Calculated properties

cubic zinc selenide, Se vacancy next to interstitial H, net charge +1 e by DFT (r2SCAN) (remark: such values missed their lab check, which had only other elements) => mean initial-state Zn 2p binding energy shift of 2 atoms at 4.4 Å from the defect centre, relative to the pristine crystal 0.21 eV